{"formula": "low-cristobalite SiO2(101) (single-silanol coverage: 4.9 nm⁻²)", "case": "band of the antisymmetric Sn-O stretch of OH bonded to Sn (one mode per cell) at the reacting site before the step Sn-O-H* + HfCl4 → Sn-O-HfCl3* + HCl (earlier: SnCl4 binds at O-H and loses Cl as HCl, then H2O replaces the grafted group's Cl with OH, releasing HCl (three times)), 1.6 nm² cell", "xc": "rev-vdW-DF2", "remark": "not checked against measurements", "IR intensity per cell with the field normal to the surface [km/mol]": 3.3}